{"compound": "KCu4S3", "space_group": "P4/mmm", "system": "neutral missing copper atom, 32-atom supercell", "method": "WC", "DOS within ~0.4 eV of E_F [states/eV per atom]": 0.534}
{"compound": "RuRhAl2(110) slab", "space_group": "P4/mmm", "system": "4.2 Å thick film", "method": "DFT (PBEsol)", "DOS within ~0.2 eV of E_F [states/eV per atom]": 1.015}
{"compound": "In2Al2S5O(100) slab", "space_group": "C2", "system": "9.1 Å thick film", "method": "DFT (PBEsol)", "computed smallest direct gap [eV]": 0.945}
{"compound": "NiAl", "system": "(110) film, about 12 Å thick, with Fe for the outermost Al", "method": "WC", "DOS within ~0.2 eV of E_F [states/eV per atom]": 0.665, "spin polarization P close to the Fermi level [%]": -39.84, "largest single-site spin moment (m_max) [μB]": 3.029}
{"compound": "TiMo3S4Te4", "space_group": "P3m1", "method": "vdW-DF-cx", "DOS within ~0.4 eV of E_F [states/eV per atom]": 0.379}
{"compound": "GeSb2Se2Te2", "space_group": "R3m", "method": "DFT-LDA", "remark": "doubtful: the gap is so narrow that the bands may be inverted", "electron band mass [m₀]": 0.11}
{"compound": "Heusler LaCu2In", "system": "palladium replacing copper, sublattice concentration 1/16", "method": "PET-MAD-S 1.6 (machine-learned potential)", "ΔE_sub [eV]": -0.88}
{"compound": "Hf4AuAgAl6", "space_group": "C2/m", "system": "neutral gold-on-hafnium antisite defect (next to 2 Ag, 9 Al, 1 Au and 4 Hf), 36-atom supercell", "method": "DFT (PBE)", "DOS within ~0.4 eV of E_F [states/eV per atom]": 0.547}